DFT results

Task: estimate the optB88-vdW result for S replacing P (S_P) (site 2 of 5) in In6AlP5Sb2 (space group R3m) (x_S = 20%) (remark: doubtful).
Answer: net spin moment of the cell 0.074 μB and largest spin moment on one atom 0.015 μB

Q: What does r2SCAN+D4 give for a neutral Zn vacancy (site 1 of 4) in Zn4S3Te (space group R3m) (32-atom cell) (remark: doubtful)?
A: The net spin moment of the cell is 0.222 μB and the largest spin moment on one atom is 0.048 μB.

Q: What does PBEsol give for neutral antisite Sc on the Tl sublattice (Sc_Tl) (site 2 of 2) in ScTl2InBr6 (space group R3) (supercell of 30 atoms) (remark: doubtful: the moment doesn't fit the electron count, so bands are partly filled on this k-mesh)?
A: The net spin moment of the cell is 1.784 μB and the largest spin moment on one atom is 0.511 μB.

Task: estimate the r2SCAN result for P substituting for N in H4FeNBr3 (space group P63) (1 in 4).
Answer: net spin moment of the cell 16 μB and largest spin moment on one atom 3.604 μB

Q: What does r2SCAN give for Co replacing Cd (Co_Cd) in stannite Cu2CdSiTe4 (1 in every 4 substituted)?
A: The net spin moment of the cell is 3 μB and the largest spin moment on one atom is 2.327 μB.

Task: estimate the HSE06+D3(BJ) result for Cl replacing Se (Cl_Se) (site 1 of 9) in Hf3Zr2SSe9 (space group P3m1) (1 in every 36 substituted) (remark: doubtful).
Answer: net spin moment of the cell 0.500 μB and largest spin moment on one atom 0.079 μB

Task: estimate the PBEsol+D3(BJ) result for Sn replacing P (Sn_P) in In2Al2PAs3 (space group P-4m2) (1 in every 4 substituted) (remark: doubtful: the k-mesh, or the interpolation on it, may be too coarse).
Answer: net spin moment of the cell 0.286 μB and largest spin moment on one atom 0.097 μB

Task: estimate the r2SCAN result for Se replacing N (Se_N) in RuCd2C6N6 (space group P-31m) (1 in every 18 substituted).
Answer: net spin moment of the cell 1 μB and largest spin moment on one atom 0.427 μB

Q: What does PBEsol give for a neutral Se-site vacancy (V_Se) in MnBi2Se4 (space group I41/amd) (supercell of 28 atoms)?
A: The net spin moment of the cell is 0.084 μB and the largest spin moment on one atom is 4.168 μB.

Q: What does PBEsol give for As replacing S (As_S) in Cd3O2S (space group Cc) (1 in every 6 substituted) (remark: doubtful: the moment doesn't fit the electron count, so bands are partly filled on this k-mesh)?
A: The net spin moment of the cell is 0.889 μB and the largest spin moment on one atom is 0.289 μB.

Q: What does HSEsol give for F replacing O (F_O) (3-fold site) in M-EuTaO4 (1 in every 16 substituted)?
A: The net spin moment of the cell is 25 μB and the largest spin moment on one atom is 6.264 μB.

Task: estimate the TASK result for Be replacing Sn (Be_Sn) in ilmenite CdSnO3 (1 in every 8 substituted).
Answer: net spin moment of the cell 2 μB and largest spin moment on one atom 0.497 μB

Q: What does HSE06+SOC give for neutral antisite Si on the Bi sublattice (Si_Bi) in a sheet of SiBiTe3 (supercell of 30 atoms) (remark: doubtful)?
A: The net spin moment of the cell is 0.939 μB.

Q: What does AM05+U+SOC give for Mn replacing vanadium (Mn_V) in α-V2O5 (space group Pmmn) (x_Mn = 25%)?
A: The net spin moment of the cell is 2 μB, the largest spin moment on one atom is 2.146 μB and the largest orbital moment on one atom, in size is 0.005 μB.

Task: estimate the SCAN+rVV10 result for Ga replacing Ge (Ga_Ge) in SnHfGe2O7 (space group C2) (x_Ga = 16.7%).
Answer: net spin moment of the cell 1 μB and largest spin moment on one atom 0.352 μB

Task: estimate the MS-B86bl result for the neutral Cu interstitial (Cu_i) in CsKMg2Sb2 (space group P4mm) (supercell of 24 atoms).
Answer: net spin moment of the cell 1.001 μB and largest spin moment on one atom 0.119 μB

Task: estimate the PBEsol result for P replacing Te (P_Te) in CsAlTe2 (space group C2/c) (1 in every 24 substituted).
Answer: net spin moment of the cell 1 μB and largest spin moment on one atom 0.342 μB

Q: What does PBEsol give for K replacing Hg (K_Hg) (site 2 of 2) in Hg2Mo2O7 (space group P-1) (1 in every 8 substituted)?
A: The net spin moment of the cell is 1 μB and the largest spin moment on one atom is 0.193 μB.

Q: What does PBEsol give for Hf substituting for Bi in LaBiO4 (space group P21/c) (1 in 4) (remark: doubtful: the moment doesn't fit the electron count, so bands are partly filled on this k-mesh)?
A: The net spin moment of the cell is 0.817 μB and the largest spin moment on one atom is 0.100 μB.

Task: estimate the LDA result for P substituting for S (site 2 of 3) in Ge2S3Se (space group Cm) (5.56% P).
Answer: net spin moment of the cell 1 μB and largest spin moment on one atom 0.749 μB

Q: What does PBEsol give for Ni replacing Fe (Ni_Fe) in Sc2FePt (space group Fm-3m) (1 in every 8 substituted) (remark: doubtful)?
A: The net spin moment of the cell is 1.911 μB and the largest spin moment on one atom is 0.566 μB.

Task: estimate the MS0 result for S replacing Cl (S_Cl) (4-fold site) in KCdCl3 (space group Imma) (1 in every 18 substituted).
Answer: net spin moment of the cell 1.002 μB and largest spin moment on one atom 0.524 μB

Q: What does r2SCAN give for Hf replacing Sc (Hf_Sc) in Rb2YScSe4 (space group P2/m) (1 in every 4 substituted) (remark: doubtful)?
A: The net spin moment of the cell is 0.330 μB and the largest spin moment on one atom is 0.061 μB.

Task: estimate the LDA result for the neutral H interstitial (H_i) in monazite LaPO4 (supercell of 24 atoms) (remark: doubtful: the run may have ended in a false, metastable or unconverged electronic or spin state).
Answer: net spin moment of the cell 0.000 μB and largest spin moment on one atom 0.000 μB

Task: estimate the r2SCAN+rVV10 result for a neutral P vacancy (site 7 of 8) in InGaP2 (space group R3m) (48-atom cell) (remark: doubtful: the moment doesn't fit the electron count, so bands are partly filled on this k-mesh).
Answer: net spin moment of the cell 0.625 μB and largest spin moment on one atom 0.059 μB

Q: What does r2SCAN+D3(BJ) give for a neutral S-site vacancy (V_S) in BaMgS2O8 (space group R-3) (supercell of 48 atoms)?
A: The net spin moment of the cell is 6 μB and the largest spin moment on one atom is 1.434 μB.

Task: estimate the PBEsol result for a neutral N-site vacancy (V_N) (site 3 of 3) in Ti3CrN4 (space group Pmmm) (supercell of 32 atoms) (remark: doubtful).
Answer: net spin moment of the cell 6.873 μB

Q: What does PBEsol+SOC give for neutral antisite Ba on the Pr sublattice (Ba_Pr) in Ba2PrSbO6 (space group R-3) (supercell of 40 atoms) (remark: doubtful)?
A: The net spin moment of the cell is 4.823 μB, the largest spin moment on one atom is 1.549 μB and the largest orbital moment on one atom, in size is 1.406 μB.

Task: estimate the PBEsol result for Sn replacing As (Sn_As) in RbK2Cu3As2 (space group R-3m) (1 in every 8 substituted) (remark: doubtful).
Answer: net spin moment of the cell 0.405 μB and largest spin moment on one atom 0.058 μB

Task: estimate the PBEsol result for Sn substituting for V in CoVO4 (space group C2/m) (1 in 6).
Answer: net spin moment of the cell 1 μB and largest spin moment on one atom 0.542 μB

Task: estimate the HSE06 result for Sn replacing Al (Sn_Al) (site 2 of 2) in ordered In0.75Al0.25N (space group P3m1) (x_Sn = 25%) (remark: doubtful).
Answer: net spin moment of the cell 0.160 μB and largest spin moment on one atom 0.047 μB

Q: What does r2SCAN+D3(BJ) give for Se replacing Cl (Se_Cl) in ReCl2Br2 (space group Immm) (1 in every 12 substituted)?
A: The net spin moment of the cell is 1 μB and the largest spin moment on one atom is 1.198 μB.